First-principles data

* 0.9 S/nm² adsorbed on the initially bare 4H-SiC (112̄0) surface, surface unit cell of 1.07 nm²: r2SCAN+rVV10 (remark: from a provisional projection) average Si-C back-bond ICOHP before surface modification (bonds that stay intact, surface Si that receives 1 added S) -8.46 eV, mean ICOHP per intact Si–C back bond in the modified surface, surface Si carrying 1 added S -7.50 eV